First-principles data

We ran DFT-r2SCAN on the (101) surface of Ba2RhO4 (I4/mmm) (ending in half a plane of O over Ba) and found that its workfunction is 3.01 eV.
We ran PBE0 on the Ta$_{\mathrm{Hf}}$–N$_{\mathrm{i}}$ complex in monoclinic HfO$_2$ (remark: Ta_Hf–N_i can rearrange into a lower defect; N_i can rearrange into a lower defect) and found that its binding energy for Ta$_{\mathrm{Hf}}^{+1}$ + N$_{\mathrm{i}}^{+3}$ ⇌ (Ta$_{\mathrm{Hf}}$–N$_{\mathrm{i}}$)$^{+4}$ (energy released on pairing) is -0.15 eV, its binding energy for Ta$_{\mathrm{Hf}}^{+1}$ + N$_{\mathrm{i}}^{+2}$ ⇌ (Ta$_{\mathrm{Hf}}$–N$_{\mathrm{i}}$)$^{+3}$ (energy released on pairing) is -0.37 eV, its binding energy for Ta$_{\mathrm{Hf}}^{+1}$ + N$_{\mathrm{i}}^{+1}$ ⇌ (Ta$_{\mathrm{Hf}}$–N$_{\mathrm{i}}$)$^{+2}$ (energy released on pairing) is -0.17 eV and its binding energy for Ta$_{\mathrm{Hf}}^{+1}$ + N$_{\mathrm{i}}^{-1}$ ⇌ (Ta$_{\mathrm{Hf}}$–N$_{\mathrm{i}}$)$^{0}$ (energy released on pairing) is 0.55 eV.